First-principles data

Fe2CoNi3(11-20) in P-3m1, t_film = 4.9 Å by DFT-r2SCAN → WF 4.32 eV
LaC8(10-11) in P6/mmm, t_film = 12.7 Å by DFT-HSE06 → WF 1.83 eV
LaSn(001) in Cmcm, t_film = 13.2 Å by DFT-HSE06 → WF 3.10 eV
Hf4FePt in P4/mcc, (101) surface, 6.3 Å film by DFT-HSE06 → WF 3.90 eV